Simulation summary

Ge3 Se1 Te2 [P3m1, no. 156] was studied in DFT-PBEsol, where its incompressibility equals 46 GPa.

Within SevenNet-l3i5 (machine-learned potential), Ce2 Cu1 Li1 O2 S2 [P2_1/m, no. 11] is found to have an incompressibility of 70 GPa.

Within MACE-MPA-0 (machine-learned potential), Nb3 Ni4 [I4/mmm, no. 139] is found to have an incompressibility of 159 GPa.

Mg2 Pb5 S5 Se2 [R3m, no. 160] was studied in PET-OMAD-S (machine-learned potential), where its incompressibility equals 56 GPa.

Within PET-MAD-S 1.6 (machine-learned potential), Cs3 F6 Rh1 [Fm-3m, no. 225] is found to have an incompressibility of 36 GPa.

Within DFT-PBEsol, F6 Sb1 Tl1 [R-3m, no. 166] (C2/m before relaxation) is found to have an incompressibility of 19 GPa.

Cs1 Dy1 Se2 [R-3m, no. 166] was studied in MACE-MPA-0 (machine-learned potential), where its incompressibility equals 34 GPa.

Within DFT (r2SCAN), Hg2 Mg1 Se5 Zn2 [R3m, no. 160] (using the CdHg2Zn2Se5 cell parameters) is found to have an incompressibility of 50 GPa.